Simulation summary

With r2SCAN+rVV10, we obtain for K2LiPaTe4 [#10] an electron density of states mass of 14 m_e, an effective density of conduction states at 300 K of 1.3e+21 per cm³, a distance to the next conduction band of 0.01 eV, a hole mass of 2.2 m_e, a hole density of states mass of 5.2 m_e and an effective density of valence states at 300 K of 3e+20 per cm³.

With r2SCAN+rVV10, we obtain for K2Mg2AsP [P4mm] a distance to the next valence band of 0.00 eV.

Calculations on CsKSnF6 [P312] with HSE06 yield a calculated band gap of 7.8 eV.

With r2SCAN, we obtain for Sc4CuAuC2 [#187] a mean interband ε2 from 800 to 2500 nm of 18.